Calculated properties

| crystal | symmetry | method | remark | energy of mixing ΔE_mix (reference states: CsH2As and CsH2P, both in space group Amm2) [meV per atom] |
|---|---|---|---|---|
| Cs2H4AsP | Imm2, #44 | HSE06 | doubtful: it includes the strain energy of another functional's geometry | 0.876 |